At the TM level, a thin film exposing the (11-20) face of RbNaTlBi (roughly 11 angstroms thick, using the ordered phase's crystallographic axes) shows a calculated band gap Eg of 0.60 eV.
At the optPBE-vdW level, a freestanding sheet of CdZn2Se3 [P2_1/m, #11] (2L) shows a calculated band gap Eg of 1.67 eV.
According to HISS, the (100) PdGaAl surface [I4mm, #107] (5.0-Å-thick slab) has a calculated band gap Eg of 0.00 eV.
At the PBE0@PBE level, a freestanding sheet of SnGe5S6 shows a calculated band gap Eg of 2.58 eV.